With r2SCAN on HSE06 geometries, we obtain for Si on Hf's site next to a vacancy of O in HfO2 (Pca21) (charge -3, spin 1/2, on the O site with 3 Hf at a mean 2.10 Å, about C1 symmetry, nucleus: Hf with 6 O at 2.08 to 2.76 Å and 1 Si at 2.59 Å, 2.59 Å from the atom with the most spin) (remark: hardly checked against measurements for such a metal; the electron may be partly the host's own; the orbital term is left out, and may be large; the isotropic part lacks core polarization) an isotropic hyperfine coupling constant of ¹⁷⁷Hf of -41.8 MHz and a dipolar ¹⁷⁷Hf hyperfine coupling constant T (A∥ = a$_{iso}$ + 2T) of -4.39 MHz.